Simulation summary

## HfNNb4 (space group P4/nmm, #129), spin-orbit: if heavy
Eliashberg theory (on r2SCAN's linear response, with PBEsol's spin-orbit correction) results
superconducting temperature by isotropic Eliashberg theory: 11.0 K
superconducting temperature by anisotropic Eliashberg theory in r2SCAN, with any correction for spin-orbit coupling: 11.1 K
electron-phonon coupling λ: 1.04
logarithmic mean energy of the phonons that couple in r2SCAN, with any correction for spin-orbit coupling: 14.9 meV
Sommerfeld coefficient γ in r2SCAN, with any correction for spin-orbit coupling: 24.77 mJ/(mol K²)
London penetration depth without defects in r2SCAN, with any correction for spin-orbit coupling: 53 nm

## SmCuO3 (space group R-3c)
r2SCAN+U results
remark: 4f levels left out
calculated Kane energy of the transition across the least direct gap: 0.49 eV
calculated height of the onset of absorption above the band gap: 0.28 eV
birefringence at 589 nm: 0.345
refractive index at 589 nm: 2.16